Simulation summary

the substitution of C6H4N3⁻ for H2O in aqueous [Ir(H2O)6]³⁺ to form [Ir(C6H5N3)(OH)(H2O)4]²⁺ (ligand, in any protonation state: benzotriazole) was studied in r²SCAN-D4/SMD//B3LYP-D4 with no outer waters (remark: the same calculation in ωB97M-V/SMD missed its lab check; the method's mean absolute error on like measurements is 10.1 log units), where its log10 of the binding constant at 25 °C equals 27.3. Ge diffusion along the coincidence-site-lattice interface between Ru(0001) and Ti-terminated TiN(111) (16:13 lattice match, 13.9° rotation, strains of 0.3% and 0.3% in TiN) was studied in DFT-PBEsol (remark: the same calculation in r2SCAN missed its lab check; an idealized interface), where its energy of the substitutional Ge above the most stable state of Ge there equals 0.00 eV and its energy of the pair of substitutional Ge and a vacancy on Ru sites above the most stable state of Ge there equals 1.47 eV. a near-interface Si dangling bond with three Si back-bonds at HfSiO4/Si(001) (0.5 Å into the Si from interface 2, the lower (001) face of Si against HfSiO4, total charge 0, reaction: Si-H → H in one of that atom's back bonds) was studied in hybrid DFT (HSE06) (remark: one path at one site in one model; this method missed its lab check), where its forward barrier equals 1.67 eV, its reverse barrier equals 0.16 eV and its reaction energy (final less initial state) equals 1.52 eV. Within HSE06 on r²SCAN+rVV10 geometries, layered hexagonal Al0.75Sc0.25N (layers constrained to be planar) co-doped with 2.08% Hf on the cation sublattice and 2.08% C on the anion sublattice (σ = 0, single SQS configuration, Al35Sc12HfCN47) (remark: this method missed its lab check) is found to have a calculated band gap (counting any defect levels) of 2.88 eV. the reaction Zr(CH3O)(MeCp)2(CH2)* → Zr(CH3O)(MeCp)2* + CH2* on Si-terminated ZrSi2(021) (axes c < a < b) was studied in rev-vdW-DF2, where its Zr-C distance in the transition state (breaking bond) equals 3.07 Å, its magnitude of the transition state's imaginary frequency (rigid slab) equals 50 cm-1, its net Bader charge on the adsorbate in the transition state equals -0.69 e and its zero-point correction to the forward barrier equals -0.03 eV. a free-standing (100) film of 6 cation layers cut from polar orthorhombic (Pca21) ZrO2 (polar axis c, 1×2 cell, bare, doped with 2 Lu for Zr and 1 O vacancy per 51 Å² cell, dopants in the outermost cation layer) was studied in LDA on r²SCAN+rVV10 geometries (remark: not checked against measurements; the doped film is only metastable), where its solution energy (taking up bixbyite Lu2O3 and giving off monoclinic ZrO2) equals 0.080 eV per Lu and its change on doping in the vacuum-level step (face near the dopants minus far face) equals -0.52 eV. Within r²SCAN+rVV10, the band of the bend of OH bonded to Hf and Si (one mode per cell) at the reacting site before the step O-HfCl3* + glycol → O-HfCl2(OCH2CH2OH)* + HCl (earlier: HfCl4 binds at O-H and loses Cl as HCl) on alpha-cristobalite SiO2 (101) surface carrying 4.9 × 10¹⁴ single silanols/cm² (cell area 1.6 nm²) (remark: not checked against measurements) is found to have an infrared intensity (per cell, field normal to the surface) of 140 km/mol. Within ωB97M-V//ωB97X-D3(BJ), the gas-phase abstraction Al(CH3CH(CH3)O)(CH3)2 + CF3 -> Al(CH3CH(CH2)O)(CH3)2 + CHF3 is found to have a Eckart tunneling factor at the highest transition state (100 °C) of 5.9, a Eckart tunneling factor at the highest transition state (200 °C) of 3.1, a Eckart tunneling factor at the highest transition state (300 °C) of 2.2 and a Eckart tunneling factor at the highest transition state (400 °C) of 1.8. Pd on Zn's site in wurtzite ZnO in P63mc (in its lowest form at each charge) was studied in DFT (r2SCAN) (remark: not checked against measurements), where its lowest principal value of the elastic dipole (positive if it expands the crystal) (charge +1, Fermi level at the valence band top) equals 5.8 eV, its middle principal value of the elastic dipole (positive if it expands the crystal) (charge +1, Fermi level at the valence band top) equals 7.0 eV and its highest principal value of the elastic dipole (positive if it expands the crystal) (charge +1, Fermi level at the valence band top) equals 7.0 eV. Within optB88-vdW//rev-vdW-DF2, cleavage of SiH2I2* into SiH2I* + I* on a tetragonal MoSi2(112) slab terminated by Si and pre-covered by 1.8 C6H6 per nm² (surface cell area 1.65 nm²) (remark: not checked against measurements; an adsorbed state may be short-lived) is found to have a reaction energy (each species adsorbed separately) of -1.05 eV. Within optB88-vdW//rev-vdW-DF2, the reaction Rh(cod)(Cp)* → Rh(cyclo[CCHCHCHCH])(cod)* + H* on Rh(211) precovered with 7.3 CO per nm² (1.78 nm² cell, cod: 1,5-cyclooctadiene) (remark: the same calculation in rev-vdW-DF2 missed its lab check on clean surfaces' barriers) is found to have an energy of the transition state relative to the gas-phase reactant of -0.74 eV and an energy of the transition state less that on the clean surface, both relative to the gas of 1.71 eV. Cr on the Al site in α-aluminum oxide in R-3c (charge -1, spin 2, about C1 symmetry, nucleus: Cr with 6 O at 1.97 to 2.20 Å, part of the defect and with the most spin) was studied in r²SCAN on HSE06 geometries, where its net spin on the atom (in its Voronoi cell) equals 3.611 electrons.